First-principles data

Calculations on C10H11Cl2NO2 in Pc with r2SCAN+rVV10 yield a gap slope with pressure of -146 meV/GPa, a calculated gap slope with log volume of 1.68 eV, a calculated least direct gap slope with log volume of 1.68 eV and a hydrostatic bulk modulus of 11.5 GPa.

Calculations on YMn12C6 in R-3m with DFT-r2SCAN yield a volume of 10 Å³ per atom.